When the O–vacancy complex in Co [Fm-3m, cubic] (FM, O coordinated by 5 Co) is calculated with r2SCAN on rescaled RPBE geometries (remark: not checked against measurements; this functional tends to overestimate metals' moments), the interstitial O–vacancy binding energy without zero-point correction (positive = attractive) is 1.07 eV and the energy released on trapping interstitial oxygen at the vacancy (positive if exothermic, with RPBE zero-point correction) is 1.08 eV. We ran DFT-r2SCAN on O trapped at a vacancy in Os [P63/mmc] (O next to 3 Os) (remark: not checked against measurements) and found that its interstitial O–vacancy binding energy without zero-point correction (positive = attractive) is 3.53 eV and its ZPE-corrected binding energy of interstitial oxygen to the vacancy (positive for attraction) is 3.57 eV. When O trapped at a vacancy of Ti in TiSi2 [Cmcm] (O next to 3 Si) is calculated with RPBE on rescaled r2SCAN geometries (remark: not checked against measurements), the interstitial O–vacancy binding energy without zero-point correction (positive = attractive) is 1.02 eV and the O–vacancy binding energy (relative to interstitial O, positive for attraction, with r2SCAN ZPE correction) is 1.03 eV. When O trapped at a vacancy in Ta [Im-3m] (O next to 5 Ta) is calculated with RPBE on rescaled r2SCAN geometries (remark: not checked against measurements), the interstitial O–vacancy binding energy without zero-point correction (positive = attractive) is 0.92 eV and the O–vacancy binding energy (relative to interstitial O, positive for attraction, with r2SCAN ZPE correction) is 0.92 eV. We ran PBEsol on rescaled r2SCAN geometries on the O–vacancy complex in Ru [P6_3/mmc, hexagonal] (oxygen with 3 Ru in its first coordination shell) (remark: not checked against measurements) and found that its interstitial O–vacancy binding energy without zero-point correction (positive = attractive) is 2.75 eV and its O–vacancy binding energy (relative to interstitial O, positive for attraction, with r2SCAN ZPE correction) is 2.79 eV. We ran PBEsol on rescaled r2SCAN geometries on O trapped at a vacancy of Rh in RhAl [Pm-3m] (O next to 4 Al and 1 Rh) (remark: not checked against measurements) and found that its interstitial O–vacancy binding energy without zero-point correction (positive = attractive) is 2.47 eV and its O–vacancy binding energy (relative to interstitial O, positive for attraction, with r2SCAN ZPE correction) is 2.49 eV. We ran DFT-r2SCAN on O bound to the Al vacancy in TiAl3 [I4/mmm, tetragonal] (minimum-energy V_Al site, local environment of O: 2 Al, 2 Ti) (remark: not checked against measurements) and found that its interstitial O–vacancy binding energy without zero-point correction (positive = attractive) is 1.36 eV and its ZPE-corrected binding energy of interstitial oxygen to the vacancy (positive for attraction) is 1.35 eV. When the O–vacancy complex in Au [Fm-3m, cubic] (oxygen with 3 Au in its first coordination shell) is calculated with RPBE on rescaled r2SCAN geometries (remark: not checked against measurements), the interstitial O–vacancy binding energy without zero-point correction (positive = attractive) is 0.34 eV and the O–vacancy binding energy (relative to interstitial O, positive for attraction, with r2SCAN ZPE correction) is 0.36 eV. When O bound to the Nb vacancy in NbAl3 [I4/mmm, tetragonal] (oxygen with 4 Al in its first coordination shell) is calculated with RPBE on rescaled r2SCAN geometries (remark: not checked against measurements), the interstitial O–vacancy binding energy without zero-point correction (positive = attractive) is 1.85 eV and the O–vacancy binding energy (relative to interstitial O, positive for attraction, with r2SCAN ZPE correction) is 1.85 eV. We ran r2SCAN+rVV10 on rescaled r2SCAN geometries on O bound to the Rh vacancy in RhSi [Pnma, orthorhombic] (oxygen with 3 Si in its first coordination shell) (remark: not checked against measurements) and found that its interstitial O–vacancy binding energy without zero-point correction (positive = attractive) is 2.98 eV and its O–vacancy binding energy (relative to interstitial O, positive for attraction, with r2SCAN ZPE correction) is 2.97 eV. When O trapped at a vacancy of Si in Pd2Si [P-62m] (the lowest of the inequivalent Si sites, O next to 1 Si, host Si displaced off the lattice sites) is calculated with r2SCAN+rVV10 on rescaled r2SCAN geometries (remark: not checked against measurements), the interstitial O–vacancy binding energy without zero-point correction (positive = attractive) is 0.73 eV and the O–vacancy binding energy (relative to interstitial O, positive for attraction, with r2SCAN ZPE correction) is 0.74 eV. We ran r2SCAN+rVV10 on rescaled r2SCAN geometries on O bound to the Ti vacancy in TiAl [P4/mmm, tetragonal] (O coordination: 2 Al + 3 Ti) (remark: not checked against measurements; run without spin, though r2SCAN would give the crystal moments) and found that its interstitial O–vacancy binding energy without zero-point correction (positive = attractive) is 0.50 eV and its O–vacancy binding energy (relative to interstitial O, positive for attraction, with r2SCAN ZPE correction) is 0.52 eV. We ran DFT-r2SCAN on the O–vacancy complex in V [Im-3m, cubic] (oxygen with 5 V in its first coordination shell) (remark: not checked against measurements; run without spin, though r2SCAN would give the crystal moments) and found that its interstitial O–vacancy binding energy without zero-point correction (positive = attractive) is 0.37 eV and its ZPE-corrected binding energy of interstitial oxygen to the vacancy (positive for attraction) is 0.38 eV. We ran DFT-r2SCAN on O bound to the N vacancy in HfN [Fm-3m, cubic] (oxygen with 6 Hf in its first coordination shell) (remark: not checked against measurements) and found that its interstitial O–vacancy binding energy without zero-point correction (positive = attractive) is 3.41 eV and its ZPE-corrected binding energy of interstitial oxygen to the vacancy (positive for attraction) is 3.48 eV. When O bound to the W vacancy in WC [P-6m2, hexagonal] (O environment: 5 W + 1 C, off-lattice host C) is calculated with r2SCAN+rVV10 on rescaled r2SCAN geometries (remark: not checked against measurements), the interstitial O–vacancy binding energy without zero-point correction (positive = attractive) is 4.36 eV and the O–vacancy binding energy (relative to interstitial O, positive for attraction, with r2SCAN ZPE correction) is 4.42 eV. When the O–vacancy complex in Rh [Fm-3m, cubic] (oxygen with 3 Rh in its first coordination shell) is calculated with PBEsol on rescaled r2SCAN geometries (remark: not checked against measurements), the interstitial O–vacancy binding energy without zero-point correction (positive = attractive) is 1.82 eV and the O–vacancy binding energy (relative to interstitial O, positive for attraction, with r2SCAN ZPE correction) is 1.85 eV.